Computed values

r2SCAN gives Ga4Ge2LaRh (P4/mmm) a Re ε_r at 633 nm wavelength of -1.4 and an imaginary part of the dielectric function at 633 nm of 25. r2SCAN predicts that N4Sb3Th4 (Amm2) has an average Bader volume per Th atom of 21.1 Å^3, an average Bader volume per Sb atom of 36.7 Å^3 and an average Bader volume per N atom of 15.0 Å^3.